First-principles data

[r2SCAN+D3(BJ)-ATM] Zn₂IrY₃ (P4/mmm): volume = 21 Å³/atom